Computed values

1. beryllium cadmium oxide (BeCdO2) in I-42d, #122, (110) slab, 9.8 Å thick: r²SCAN+rVV10 EA 4.0 eV